{"formula": "CaSiSr", "sg": "No. 62", "xc": "r2SCAN, harmonic", "strontium mean force constant ⟨F⟩ calculated with r2SCAN [N/m]": 51}